DFT results

Compound, Functional, Remark, Tensile modulus [GPa]
FeBP metallic glass (atomic ratio Fe:B:P = 68:13:19), r2SCAN meta-GGA, a learned potential made the glass, 126.827